Calculated properties

rhombohedral Al₄IrPd₃ (space group R3), point defect Si_Al (next to 6 Al, 2 Ir and 5 Pd), 1 in 16
functional: GGA-PBEsol
average DOS within approximately ±0.4 eV of the Fermi level: 0.361 states/eV per atom

hexagonal CrMoN₄Ta₂ (space group P-6m2), point defect Cu_Cr, 1 in 4
functional: r²SCAN
average DOS within approximately ±0.4 eV of the Fermi level: 0.364 states/eV per atom
degree of spin polarisation around E_F: 14.31 %
total spin magnetic moment of the cell: 6.55 Bohr magnetons
maximum spin magnetic moment on a single atom: 2.142 Bohr magnetons

tetragonal Co₃Hf₂NiSi₄ (space group P-4m2), point defect Ta_Hf, 1 in 8
functional: r²SCAN
remark: doubtful: it includes the strain energy of another functional's geometry
substitution energy: 1.39 eV

HgBr2 (space group P-3m1), sheet, 2 layers
functional: HSE06+D3
average nearest-neighbour interatomic distance: 2.827 Å
geometric thickness (center to center of the outermost atoms): 9.529 Å
average layer-to-layer distance: 6.389 Å

(11-20)-oriented trigonal ordered Ga₀.₇₅Al₀.₂₅As surface (space group P3m1), 6.0 Å film
functional: r²SCAN
specific surface energy: 0.71 J m⁻²

Sc2Co3Pt (space group R-3m), neutral Sc vacancy, 24-atom cell
functional: HSE
average DOS within approximately ±0.4 eV of the Fermi level: 0.388 states/eV per atom
degree of spin polarisation around E_F: -24.38 %
total spin magnetic moment of the cell: 17.17 Bohr magnetons
maximum spin magnetic moment on a single atom: 2.004 Bohr magnetons

monoclinic CHf₃N₃Zr₃ (space group Cm), point defect Ta_Hf (next to 3 N), 1 in 9
functional: r2SCAN+SOC
average DOS within approximately ±0.4 eV of the Fermi level: 0.412 states/eV per atom

(010)-oriented monoclinic RuTaTi₄ surface (space group C2/m), 4.5 Å film
functional: r2SCAN+D3(BJ)+SOC
average DOS within approximately ±0.2 eV of the Fermi level: 1.463 states/eV per atom